Computed values

Q: What does r2SCAN + spin-orbit coupling give for electron carriers in Bi4GeTe6S [P-3m1] (remark: The undoped crystal's own electrons and holes change the coefficient by 10 μV/K or more up to 10¹⁹ per cm³ at 300 K, up to 10¹⁹ at 600 K and up to 10²⁰ at 900 K, and the second set's often at heavier doping and lower temperature too. Those values hang on the gap, and on giving electrons and holes the same relaxation time. r2SCAN can close a real gap. HSE06 gives these bands a gap of 0.06 eV)?
A: The S at carrier concentration 1e+18 cm⁻³ and T = 900 K is -36 μV K⁻¹ and the S at carrier concentration 1e+19 cm⁻³ and T = 900 K is -52 μV K⁻¹.

Task: estimate the r2SCAN + spin-orbit coupling result for mobile holes (h⁺) in tantalum nickel phosphide TaNiP2 [Pnma] (remark: The undoped crystal's own electrons and holes change the coefficient by 10 μV/K or more up to 10²¹ per cm³ at 300 K, up to 10²¹ at 600 K and up to 10²¹ at 900 K, and the second set's often at heavier doping and lower temperature too. Those values hang on the overlap, and on giving electrons and holes the same relaxation time. r2SCAN can close a real gap).
Answer: S at carrier concentration 1e+18 cm⁻³ and T = 900 K 5 μV K⁻¹, S at carrier concentration 1e+19 cm⁻³ and T = 900 K 5 μV K⁻¹, S at carrier concentration 1e+20 cm⁻³ and T = 900 K 5 μV K⁻¹ and S at carrier concentration 1e+21 cm⁻³ and T = 900 K 7 μV K⁻¹

Task: estimate the HSE06 + spin-orbit coupling result for electron carriers in 21H-silicon carbide.
Answer: S at carrier concentration 1e+18 cm⁻³ and T = 900 K -536 μV K⁻¹, S at carrier concentration 1e+19 cm⁻³ and T = 900 K -338 μV K⁻¹ and S at carrier concentration 1e+20 cm⁻³ and T = 900 K -149 μV K⁻¹

Q: What does r2SCAN + spin-orbit coupling give for electrons in CaAl4Si2O10(OH)2 [Cc]?
A: The S at carrier concentration 1e+18 cm⁻³ and T = 900 K is -530 μV K⁻¹, the S at carrier concentration 1e+19 cm⁻³ and T = 900 K is -333 μV K⁻¹ and the S at carrier concentration 1e+20 cm⁻³ and T = 900 K is -151 μV K⁻¹.

Task: estimate the HSE06 + spin-orbit coupling result for holes in Si2Te [Cmcm].
Answer: S at carrier concentration 1e+19 cm⁻³ and T = 900 K -3 μV K⁻¹

Q: What does r2SCAN + spin-orbit coupling give for electron carriers in sodium tetrachlorogallate [P212121]?
A: The S at carrier concentration 1e+21 cm⁻³ and T = 900 K is -51 μV K⁻¹.

Q: What does HSE06 + spin-orbit coupling give for mobile holes (h⁺) in BiSb3Te3S3 [Cm]?
A: The S at carrier concentration 1e+18 cm⁻³ and T = 900 K is 29 μV K⁻¹.

Q: What does HSE06 + spin-orbit coupling give for holes in ZnAl4O7 [C2/c] (remark: The holes are so heavy that they may hop rather than move in bands, which the calculation assumes)?
A: The S at carrier concentration 1e+21 cm⁻³ and T = 900 K is 273 μV K⁻¹.

Task: estimate the r2SCAN + spin-orbit coupling result for holes in Mg9Si5 [P63/m] (remark: The undoped crystal's own electrons and holes change the coefficient by 10 μV/K or more up to 10¹⁹ per cm³ at 300 K, up to 10¹⁹ at 600 K and up to 10²⁰ at 900 K, and the second set's often at heavier doping and lower temperature too. Those values, of which some even have their sign reversed, hang on the gap, and on giving electrons and holes the same relaxation time. r2SCAN usually makes a gap too narrow. HSE06 gives these bands a gap of 0.17 eV).
Answer: S at carrier concentration 1e+19 cm⁻³ and T = 900 K 0 μV K⁻¹

Task: estimate the r2SCAN + spin-orbit coupling result for mobile holes (h⁺) in potassium tin arsenide KSnAs [P63mc] (remark: The undoped crystal's own electrons and holes change the coefficient by 10 μV/K or more up to 10¹⁸ per cm³ at 900 K, and the second set's often at heavier doping and lower temperature too. Those values hang on the gap, and on giving electrons and holes the same relaxation time. r2SCAN usually makes a gap too narrow. HSE06 gives these bands a gap of 0.87 eV).
Answer: S at carrier concentration 1e+21 cm⁻³ and T = 900 K 66 μV K⁻¹

Task: estimate the HSE06 + spin-orbit coupling result for holes in beta-HgS [F-43m].
Answer: S at carrier concentration 1e+18 cm⁻³ and T = 900 K -104 μV K⁻¹, S at carrier concentration 1e+19 cm⁻³ and T = 900 K 284 μV K⁻¹, S at carrier concentration 1e+20 cm⁻³ and T = 900 K 302 μV K⁻¹ and S at carrier concentration 1e+21 cm⁻³ and T = 900 K 131 μV K⁻¹

Q: What does HSE06 + spin-orbit coupling give for mobile holes (h⁺) in SrGeO4H2 [I-42d] (remark: The holes are so heavy that they may hop rather than move in bands, which the calculation assumes)?
A: The S at carrier concentration 1e+18 cm⁻³ and T = 900 K is 897 μV K⁻¹, the S at carrier concentration 1e+19 cm⁻³ and T = 900 K is 698 μV K⁻¹, the S at carrier concentration 1e+20 cm⁻³ and T = 900 K is 500 μV K⁻¹ and the S at carrier concentration 1e+21 cm⁻³ and T = 900 K is 302 μV K⁻¹.

Q: What does HSE06 + spin-orbit coupling give for mobile holes (h⁺) in Zn3Sb4O6F6 [I-43m]?
A: The S at carrier concentration 1e+18 cm⁻³ and T = 900 K is 827 μV K⁻¹, the S at carrier concentration 1e+19 cm⁻³ and T = 900 K is 629 μV K⁻¹, the S at carrier concentration 1e+20 cm⁻³ and T = 900 K is 430 μV K⁻¹ and the S at carrier concentration 1e+21 cm⁻³ and T = 900 K is 231 μV K⁻¹.

Task: estimate the HSE06 + spin-orbit coupling result for electrons in YInSe2 [R-3m].
Answer: S at carrier concentration 1e+18 cm⁻³ and T = 900 K -749 μV K⁻¹, S at carrier concentration 1e+19 cm⁻³ and T = 900 K -581 μV K⁻¹, S at carrier concentration 1e+20 cm⁻³ and T = 900 K -384 μV K⁻¹ and S at carrier concentration 1e+21 cm⁻³ and T = 900 K -192 μV K⁻¹

Q: What does HSE06 + spin-orbit coupling give for mobile holes (h⁺) in calcium nickel oxide Ca4NiO6 [R-3c] (remark: The holes are so heavy that they may hop rather than move in bands, which the calculation assumes)?
A: The S at carrier concentration 1e+18 cm⁻³ and T = 900 K is 872 μV K⁻¹, the S at carrier concentration 1e+19 cm⁻³ and T = 900 K is 673 μV K⁻¹, the S at carrier concentration 1e+20 cm⁻³ and T = 900 K is 475 μV K⁻¹ and the S at carrier concentration 1e+21 cm⁻³ and T = 900 K is 277 μV K⁻¹.

Q: What does HSE06 + spin-orbit coupling give for electron carriers in Ba3Ca2Si2N6 [C2/c]?
A: The S at carrier concentration 1e+21 cm⁻³ and T = 900 K is -68 μV K⁻¹.

Q: What does HSE06 + spin-orbit coupling give for mobile holes (h⁺) in lead titanium oxide PbTi2O6 [C2/m]?
A: The S at carrier concentration 1e+18 cm⁻³ and T = 900 K is 803 μV K⁻¹, the S at carrier concentration 1e+19 cm⁻³ and T = 900 K is 604 μV K⁻¹, the S at carrier concentration 1e+20 cm⁻³ and T = 900 K is 406 μV K⁻¹ and the S at carrier concentration 1e+21 cm⁻³ and T = 900 K is 214 μV K⁻¹.

Q: What does HSE06 + spin-orbit coupling give for mobile holes (h⁺) in CsAlF4·2H2O [C2/c] (remark: The holes are so heavy that they may hop rather than move in bands, which the calculation assumes)?
A: The S at carrier concentration 1e+18 cm⁻³ and T = 900 K is 851 μV K⁻¹, the S at carrier concentration 1e+19 cm⁻³ and T = 900 K is 653 μV K⁻¹, the S at carrier concentration 1e+20 cm⁻³ and T = 900 K is 454 μV K⁻¹ and the S at carrier concentration 1e+21 cm⁻³ and T = 900 K is 256 μV K⁻¹.

Task: estimate the r2SCAN + spin-orbit coupling result for holes in LaAs2P3 [P21/m] (remark: The undoped crystal's own electrons and holes change the coefficient by 10 μV/K or more up to 10²⁰ per cm³ at 300 K, up to 10²⁰ at 600 K and up to 10²⁰ at 900 K, and the second set's often at heavier doping and lower temperature too. Those values, of which some even have their sign reversed, hang on the overlap, and on giving electrons and holes the same relaxation time. r2SCAN can close a real gap. HSE06 gives these bands a gap of 0.09 eV).
Answer: S at carrier concentration 1e+18 cm⁻³ and T = 900 K -6 μV K⁻¹ and S at carrier concentration 1e+19 cm⁻³ and T = 900 K -3 μV K⁻¹

Q: What does HSE06 + spin-orbit coupling give for mobile holes (h⁺) in strontium copper scandium sulfide SrCuScS3 [Cmcm]?
A: The S at carrier concentration 1e+18 cm⁻³ and T = 900 K is 688 μV K⁻¹, the S at carrier concentration 1e+19 cm⁻³ and T = 900 K is 491 μV K⁻¹, the S at carrier concentration 1e+20 cm⁻³ and T = 900 K is 299 μV K⁻¹ and the S at carrier concentration 1e+21 cm⁻³ and T = 900 K is 134 μV K⁻¹.

Task: estimate the HSE06 + spin-orbit coupling result for mobile holes (h⁺) in ordered HgGe0.5Si0.5As2 [I-4].
Answer: S at carrier concentration 1e+18 cm⁻³ and T = 900 K -58 μV K⁻¹, S at carrier concentration 1e+19 cm⁻³ and T = 900 K 184 μV K⁻¹, S at carrier concentration 1e+20 cm⁻³ and T = 900 K 218 μV K⁻¹ and S at carrier concentration 1e+21 cm⁻³ and T = 900 K 101 μV K⁻¹

Q: What does r2SCAN + spin-orbit coupling give for holes in As2Te2Se [R-3m] (remark: The undoped crystal's own electrons and holes change the coefficient by 10 μV/K or more up to 10¹⁸ per cm³ at 600 K and up to 10¹⁹ at 900 K, and the second set's often at heavier doping and lower temperature too. Those values, of which some even have their sign reversed, hang on the gap, and on giving electrons and holes the same relaxation time. r2SCAN usually makes a gap too narrow. HSE06 gives these bands a gap of 0.61 eV)?
A: The S at carrier concentration 1e+18 cm⁻³ and T = 900 K is -40 μV K⁻¹.

Task: estimate the HSE06 + spin-orbit coupling result for mobile holes (h⁺) in α-Na2MgPb.
Answer: S at carrier concentration 1e+20 cm⁻³ and T = 900 K 7 μV K⁻¹

Task: estimate the HSE06 + spin-orbit coupling result for holes in BaCaAlF7 [P2/c] (remark: The holes are so heavy that they may hop rather than move in bands, which the calculation assumes).
Answer: S at carrier concentration 1e+18 cm⁻³ and T = 900 K 840 μV K⁻¹, S at carrier concentration 1e+19 cm⁻³ and T = 900 K 641 μV K⁻¹, S at carrier concentration 1e+20 cm⁻³ and T = 900 K 443 μV K⁻¹ and S at carrier concentration 1e+21 cm⁻³ and T = 900 K 252 μV K⁻¹